Simulation summary

The C_N defect (site 4 of 4) in GeSi2N4 (R3m) (1 in 16) was studied in PBE+D3 (remark: doubtful), where its net spin magnetization integrated over the cell equals 0.376 μ_B and its maximum spin magnetic moment on a single atom equals 0.117 μ_B. The Sb_Ti defect in Li4TiO4 (Cmcm) (1 in 4) was studied in RPBE, where its net spin magnetization integrated over the cell equals 1 μ_B and its maximum spin magnetic moment on a single atom equals 0.155 μ_B. Within DFT (PBEsol), the V_In (q = 0) defect in Cu3In2AlO6 (C2/m) (36-atom cell) (remark: doubtful) is found to have a net spin magnetization integrated over the cell of 3 μ_B. Within HSE06 hybrid DFT, a neutral O vacancy (next to 1 Nb, 1 Ru and 1 Ti) in TiRu2NbO8 (Cmmm) (24-atom cell) is found to have a net spin magnetization integrated over the cell of 6 μ_B and a maximum spin magnetic moment on a single atom of 1.677 μ_B.